Simulation summary

## monoclinic nitrogen tetroxide
r2SCAN+D4 results
density: 2.00 g/cm³
energy above competing phases: -65 meV/atom
observed: N2O4 (solid, Im-3): density = 1.979 g/cm³ (78 K)

## NiAs-type niobium monosulfide
PBEsol results
coherence length without defects: 22 nm
product of λ and the phonons' mean square energy: 682 meV²
spread of the superconducting gap over the Fermi surface: 58 %
London penetration depth without defects: 45 nm
logarithmic mean energy of the phonons that couple: 19.1 meV

## Y2AsO4(N3) (C2)
r2SCAN+rVV10 results
lowest optical vibration: 48 cm⁻¹
highest vibration at Γ, with the longitudinal shift: 2277 cm⁻¹
total width of the hyperbolic ranges: 522 cm⁻¹
lowest polar vibration: 48 cm⁻¹

## Ta4Mo2ZnSn (Pmmm)
r2SCAN results
computed band gap: 0.00 eV

## Li28Te17 (I-43m)
HSE06 results
computed least direct gap: 1.63 eV
density: 3.64 g/cm³
energy above competing phases: 65 meV/atom

## AgAlPo2 (I-42d, No. 122)
HSE06 results
magnetic moment: 0.00 μB per atom

## SrMg5Sb2As2 (P-3m1, No. 164)
r2SCAN+rVV10 results
formation energy: -0.82 eV per atom

## BeAs2 (C222_1, No. 20)
HSE06 results
computed least direct gap: 2.06 eV

## half-Heusler LiCdP (F-43m)
r2SCAN results
volume: 18.8 Å³ per atom

## SrAl3Si (P4/mmm, No. 123)
r2SCAN results
magnetic moment: 0.00 μB per atom

## MgP2H2F10 (P-1, No. 2)
r2SCAN results
volume: 11.5 Å³ per atom

## Sr3SnS4 (Cmc2_1, No. 36)
r2SCAN results
formation energy: -1.97 eV per atom

## Ti3S4 (P6_3/m, No. 176)
r2SCAN results
width of the clear window above the lowest plasmon: 0.00 eV
width of the hyperbolic range of photon energy: 0.00 eV
chroma C*: 5
lightness L*: 67
redness a*: -3
yellowness b*: 3

## Pb2YPdO6 (Cmmm, No. 65)
r2SCAN results
width of the clear window above the lowest plasmon: 0.19 eV
width of the hyperbolic range of photon energy: 0.55 eV
chroma C*: 10
lightness L*: 54
redness a*: 6
yellowness b*: 9

## NaBa2TcH6 (P-3m1, No. 164)
r2SCAN results
volume: 15.7 Å³ per atom

## CaYMg2 (Fm-3m, No. 225)
r2SCAN results
magnetic moment: 0.00 μB per atom

## behoite (beryllium hydroxide), gap: G0W0, wavelength: 157, thickness: 500
an independent-particle absorption spectrum (r2SCAN+rVV10, shifted to G0W0's gap) results
computed height of the onset of absorption above the band gap: 0.38 eV
refractive index at 157 nm: 1.59
birefringence at 157 nm: 0.032
observed: refractive index = 1.544 (behoite (β), mean or single listed index)

## LiSr2AgSb2 (Pmmn, No. 59)
r2SCAN results
electronic permittivity: 10.15
lowest optical vibration at Γ: 34 cm⁻¹
highest vibration at Γ, with the longitudinal shift: 396 cm⁻¹

## CdUO4 (R-3m)
r2SCAN results
computed least direct gap: 2.50 eV

## LiLaAu2P2 (P-3m1, No. 164)
phonons alone in r2SCAN, at 300 K results
mean free path of electrons at 300 K in r2SCAN: 19.0 nm

## MgBe2Cl6 (C2, No. 5)
LDA results
depth of absorption at 30.4 nm by TDDFT: 344.6 nm
depth of absorption at 58.4 nm by TDDFT: 11.3 nm
reflectance at 30.4 nm by TDDFT: 0.29 %
reflectance at 58.4 nm by TDDFT: 9.0 %
depth of absorption at 30.4 nm over that at 58.4 nm: 30.5

## AcBiTe (P4/nmm, No. 129)
r2SCAN results
least plasma energy over polarisations: 0.50 eV
share of sunlight that a flat surface absorbs: 50 %
transmittance of daylight through a film 200 nm thick: 4 %
ratio of the second-greatest to the greatest of the three principal plasma energies: 1

## MoReO6 (P4/mmm, No. 123)
r2SCAN, from the optical spectrum results
plasma energy of the free electrons: 4.69 eV

## TaOsAl (P4/nmm, No. 129)
r2SCAN results
formation energy: -0.53 eV per atom